Task: estimate the DFT (LDA) result for tetragonal ordered Sn₀.₈Ge₀.₂Te (I4, tetragonal) (remark: without LO-TO splitting).
Answer: highest phonon wavenumber at q = 0 (without LO–TO splitting) 128 cm^-1

Q: What does DFT-PBEsol give for triclinic Ge₃C₅ (P1, triclinic) (remark: without LO-TO splitting)?
A: The highest phonon wavenumber at q = 0 (without LO–TO splitting) is 1393 cm^-1.

Task: estimate the MACE-MPA-0 (machine-learned potential) result for tetragonal TaNi₆Sn (P4/mmm, tetragonal) (using the TaPt₆Sn cell parameters) (remark: without LO-TO splitting).
Answer: highest phonon wavenumber at q = 0 (without LO–TO splitting) 166 cm^-1

Q: What does DFT-PBEsol give for Hf4CN (I-4m2) (remark: without LO-TO splitting)?
A: The highest phonon wavenumber at q = 0 (without LO–TO splitting) is 611 cm^-1.

Task: estimate the hybrid DFT (HSE06) result for cubic ScCu₂Al (Fm3̄m, cubic) (remark: without LO-TO splitting).
Answer: highest phonon wavenumber at q = 0 (without LO–TO splitting) 281 cm^-1

Q: What does DFT-PBEsol give for rhombohedral PtAl₃ (R3̄m, rhombohedral) (remark: without LO-TO splitting)?
A: The highest phonon wavenumber at q = 0 (without LO–TO splitting) is 363 cm^-1.

Task: estimate the DFT-PBEsol result for rhombohedral ordered Cd₀.₂Hg₀.₆Zn₀.₂Se (R3m, rhombohedral) (remark: without LO-TO splitting).
Answer: highest phonon wavenumber at q = 0 (without LO–TO splitting) 215 cm^-1

Q: What does PET-OMat-S (machine-learned potential) give for trigonal BaMgPd₂Zn₂ (P3̄m1, trigonal) (-0.5% (112̄0) biaxial strain) (remark: without LO-TO splitting)?
A: The highest phonon wavenumber at q = 0 (without LO–TO splitting) is 227 cm^-1.

Q: What does DFT (r2SCAN) give for monoclinic ordered LaP₀.₂₅As₀.₂₅Sb₀.₅ (P2/m, monoclinic) (uniaxial strain ε = -0.5% along [001]) (remark: without LO-TO splitting)?
A: The highest phonon wavenumber at q = 0 (without LO–TO splitting) is 205 cm^-1.

Task: estimate the DFT-PBEsol result for cubic TaCoCuAl (F4̄3m, cubic) (remark: without LO-TO splitting).
Answer: highest phonon wavenumber at q = 0 (without LO–TO splitting) 304 cm^-1

Task: estimate the DFT (r2SCAN) result for monoclinic CsI₂ (C2/m, monoclinic) (remark: without LO-TO splitting).
Answer: highest phonon wavenumber at q = 0 (without LO–TO splitting) 156 cm^-1

Task: estimate the hybrid DFT (HSE06) result for monoclinic Cu₂SiS₃ (+3.6% [010]/[100] shear strain) (remark: without LO-TO splitting).
Answer: highest phonon wavenumber at q = 0 (without LO–TO splitting) 574 cm^-1

Task: estimate the EAM (force field) result for Au5Cu3 (P4/mmm) (remark: without LO-TO splitting).
Answer: highest phonon wavenumber at q = 0 (without LO–TO splitting) 189 cm^-1

Q: What does DFT-PBEsol give for cubic Ba₂LaSbO₆ (Fm3̄m, cubic) (remark: without LO-TO splitting)?
A: The highest phonon wavenumber at q = 0 (without LO–TO splitting) is 736 cm^-1.

Q: What does DFT-PBEsol give for V2NiSi2 (Immm) (on the lattice of Nb2NiSi2) (remark: without LO-TO splitting)?
A: The highest phonon wavenumber at q = 0 (without LO–TO splitting) is 473 cm^-1.

Q: What does DFT (r2SCAN) give for cubic ZrFeIrIn (F4̄3m, cubic) (using the TiFeIrIn cell parameters) (remark: without LO-TO splitting)?
A: The highest phonon wavenumber at q = 0 (without LO–TO splitting) is 259 cm^-1.

Q: What does PET-OMat-S (machine-learned potential) give for orthorhombic La₃Zn₂Ge (Cmmm, orthorhombic) (remark: without LO-TO splitting)?
A: The highest phonon wavenumber at q = 0 (without LO–TO splitting) is 151 cm^-1.

Q: What does GFN1-xTB (tight binding) give for rhombohedral ordered Ga₀.₂₅Al₀.₇₅Sb₀.₂₅As₀.₇₅ (R3m, rhombohedral) (-3.6% strain along the [11̄00] axis, no transverse cell relaxation) (remark: without LO-TO splitting)?
A: The highest phonon wavenumber at q = 0 (without LO–TO splitting) is 372 cm^-1.

Task: estimate the DFT-PBEsol result for tetragonal ordered RbNaSe₀.₅Te₀.₅ (P4mm, tetragonal) (using the Cs₂Na₂SeTe cell parameters) (remark: without LO-TO splitting).
Answer: highest phonon wavenumber at q = 0 (without LO–TO splitting) 177 cm^-1

Q: What does hybrid DFT (HSE06) give for ilmenite-type zinc metasilicate (-2.25% strain along the [11̄00] axis, no transverse cell relaxation) (remark: without LO-TO splitting)?
A: The highest phonon wavenumber at q = 0 (without LO–TO splitting) is 827 cm^-1.

Task: estimate the DFT-PBEsol result for monoclinic ordered Mg₀.₅Hg₀.₅SnTe₂ (P2/m, monoclinic) (remark: without LO-TO splitting).
Answer: highest phonon wavenumber at q = 0 (without LO–TO splitting) 191 cm^-1

Task: estimate the DFT (r2SCAN) result for orthorhombic CsKAuP (Ama2, orthorhombic) (using the RbKAuP cell parameters) (remark: without LO-TO splitting).
Answer: highest phonon wavenumber at q = 0 (without LO–TO splitting) 320 cm^-1

Task: estimate the DFT (r2SCAN) result for K2MgTe2 (Ibam) (remark: without LO-TO splitting).
Answer: highest phonon wavenumber at q = 0 (without LO–TO splitting) 291 cm^-1

Task: estimate the DFT-PBEsol result for tetragonal AuNi₂Sn (P4/mmm, tetragonal) (remark: without LO-TO splitting).
Answer: highest phonon wavenumber at q = 0 (without LO–TO splitting) 218 cm^-1

Q: What does DFT-PBEsol give for tetragonal LiCuGa₂Se₄ (I4̄2m, tetragonal) (uniaxial strain ε = +0.5% along [100]) (remark: without LO-TO splitting)?
A: The highest phonon wavenumber at q = 0 (without LO–TO splitting) is 387 cm^-1.

Q: What does DFT (r2SCAN) give for trigonal ordered Mg₁.₅Hg₀.₅MnS₃ (P3m1, trigonal) (remark: not the ground state; without LO-TO splitting)?
A: The highest phonon wavenumber at q = 0 (without LO–TO splitting) is 398 cm^-1.

Task: estimate the hybrid DFT (HSE06) result for rhombohedral Ti₂SnN (R3̄m, rhombohedral) (remark: without LO-TO splitting).
Answer: highest phonon wavenumber at q = 0 (without LO–TO splitting) 602 cm^-1

Task: estimate the DFT (LDA) result for rhombohedral TeSeO₆ (R3̄, rhombohedral) (remark: without LO-TO splitting).
Answer: highest phonon wavenumber at q = 0 (without LO–TO splitting) 766 cm^-1

Q: What does DFT-PBEsol give for tetragonal Hg₃SeTe₂ (I4̄m2, tetragonal) (-2.25% strain along the [100] axis, no transverse cell relaxation) (remark: without LO-TO splitting)?
A: The highest phonon wavenumber at q = 0 (without LO–TO splitting) is 154 cm^-1.

Q: What does PET-OMat-S (machine-learned potential) give for Ta4CuNi2 (Cmmm) (remark: without LO-TO splitting)?
A: The highest phonon wavenumber at q = 0 (without LO–TO splitting) is 325 cm^-1.

Task: estimate the SevenNet-0 (machine-learned potential) result for trigonal CuAu₂NiIn (P3m1, trigonal) (using the CuAu₂AgIn cell parameters) (remark: without LO-TO splitting).
Answer: highest phonon wavenumber at q = 0 (without LO–TO splitting) 165 cm^-1

Task: estimate the DFT (r2SCAN) result for tetragonal cobalt monophosphide (I4₁md, tetragonal) (remark: without LO-TO splitting).
Answer: highest phonon wavenumber at q = 0 (without LO–TO splitting) 378 cm^-1